Simulation summary

compound & space group & system & theory & remark & result \\
\hline
LaSnSbO6 & P-31m & - & r²SCAN & - & hole effective mass m$_h$* harmonically averaged over directions 2.327 mₑ; ΔE relative to the P312 configuration 40.29 meV per atom \\
MgLu2O4 & Cmce & - & r²SCAN & doubtful & hole effective mass m$_h$* harmonically averaged over directions 2.039 mₑ \\
tetragonal SrSnO$_3$ & I4/mcm, #140 & (001) biaxial strain, ε = -1.5% & GGA-PBEsol & doubtful & hole effective mass m$_h$* harmonically averaged over directions 2.214 mₑ \\
C$_4$H$_6$ & C2/m, #12 & (001) biaxial strain, ε = -2.25% & r²SCAN+D3(BJ) & doubtful & hole effective mass m$_h$* harmonically averaged over directions 1.207 mₑ \\